We ran DFT-PBE on tetragonal LaNdCuO$_4$ [I4mm, #107] ([110] axis strained uniaxially by -0.8%) and found that its net magnetic moment μ is 0.40 μB per atom.
We ran DFT (LDA) on rhombohedral Mn$_2$Ir$_4$HgGe [R$\bar{3}$m, #166] and found that its net magnetic moment μ is 1.01 μB per atom.
We ran DFT-PBE on cubic PbNdZnTaO$_6$ [F$\bar{4}$3m, #216] (at a pressure of 20 GPa) and found that its net magnetic moment μ is 0.30 μB per atom.
When orthorhombic NaAgNi$_2$O$_3$ [P2$_1$2$_1$2$_1$, #19] is calculated with DFT-r2SCAN, the net magnetic moment μ is 0.00 μB per atom.
When Mn4Ir3RhSi4 [Pm] (-1.6% uniaxial strain along [010]) is calculated with DFT-PBE, the net magnetic moment μ is 1.16 μB per atom.
We ran DFT-PBE on tetragonal Cr$_4$MnBi$_2$ [I4/mcm, #140] and found that its net magnetic moment μ is 0.81 μB per atom.
We ran DFT-HSE06 on tetragonal ZnCdCuO$_3$ [P4mm, #99] (remark: doubtful: a missing or small moment may come from starting with too little spin, or none) and found that its net magnetic moment μ is 0.00 μB per atom.
We ran optB86b-vdW+U on trigonal CdMn$_3$Se$_4$ [P3m1, #156] (+2.4% (0001) biaxial strain) and found that its net magnetic moment μ is 1.88 μB per atom.
We ran PBE+U on Ba3LaCrO6 [#167] and found that its net magnetic moment μ is 0.27 μB per atom.
We ran DFT-HSE06 on tetragonal TaVSe$_5$ [I4mm, #107] and found that its net magnetic moment μ is 0.15 μB per atom.
We ran DFT (LDA) on hexagonal MoReTe$_4$ [P$\bar{6}$m2, #187] and found that its net magnetic moment μ is 0.01 μB per atom.
When ScFe4Si2 [P42/mnm] is calculated with DFT-PBE, the net magnetic moment μ is 0.56 μB per atom.
When trigonal Nd$_2$S$_2$Te [P$\bar{3}$m1, #164] is calculated with DFT-PBE, the net magnetic moment μ is 1.20 μB per atom.
We ran DFT (LDA) on monoclinic TiCu [C2/m, #12] and found that its net magnetic moment μ is 0.00 μB per atom.
When tetragonal MnCoPd$_3$Ni$_3$ [P$\bar{4}$m2, #115] (-1.5% (100) biaxial strain) is calculated with DFT-PBEsol, the net magnetic moment μ is 1.05 μB per atom.
When CoPd [R-3m] is calculated with DFT (LDA), the net magnetic moment μ is 1.06 μB per atom. In experiments on CoPd (Fm-3m), the saturation moment per atom is 1.16 μB (extrapolated to 0 K and infinite field, magnetic induction).
When a sheet of HfMoS4 is calculated with DFT-HSE06 (remark: doubtful), the net magnetic moment μ is 0.28 μB per atom.
We ran DFT-PBE on orthorhombic Cr$_2$HfZrN$_4$ [Cmmm, #65] and found that its net magnetic moment μ is 0.73 μB per atom.
We ran DFT-PBEsol on tetragonal Mo$_2$FeB$_2$ [P4/mbm, #127] and found that its net magnetic moment μ is 0.35 μB per atom.
When orthorhombic CoZnSiO$_4$ [Imma, #74] (-2% (100) biaxial strain) is calculated with DFT-PBEsol, the net magnetic moment μ is 0.00 μB per atom.
We ran DFT-PBEsol on LaEuP2O8 [I-4m2] and found that its net magnetic moment μ is 0.50 μB per atom.
We ran DFT-r2SCAN on monoclinic Na$_4$Li$_2$Co$_3$O$_6$ [C2/c, #15] and found that its net magnetic moment μ is 0.00 μB per atom.
When rhombohedral SbFeAl$_2$O$_6$ [R3, #146] is calculated with DFT-r2SCAN, the net magnetic moment μ is 0.00 μB per atom.
When monoclinic Co$_3$VAsO$_8$ [C2/m, #12] is calculated with PBE+U, the net magnetic moment μ is 0.00 μB per atom.